Computed values

HSE06@PBE run on trigonal ordered In₀.₅Al₀.₅N(112̄0) slab (P3m1), 8.3 Å thick film finished: ionization potential = 6.06 eV
DFT-PBEsol run on tetragonal ordered Ca₂Si₀.₅Ge₀.₅(101) slab (P4/mmm), 12.3 Å thick film finished: ionization potential = 2.87 eV
DFT-PBE run on orthorhombic CdHgZnTe₃(010) slab (Imm2), 9.0 Å thick film finished: ionization potential = 5.02 eV
DFT-PBE run on NbSeSI₂, 2D sheet finished: ionization potential = 5.29 eV
hybrid DFT (HSE06) run on GePtS2Se2, sheet finished: ionization potential = 6.45 eV
HSE06@PBE run on rhombohedral LuOF(0001) slab (R3̄m), 18.6 Å thick film finished: ionization potential = 7.86 eV
DFT-PBEsol run on scotlandite (PbSO₃), (010) face, 8.0 Å thick film finished: ionization potential = 6.00 eV
BLYP run on trigonal InGa₂AsSb₂(112̄0) slab (P3m1), 4.4 Å thick film finished: ionization potential = 4.60 eV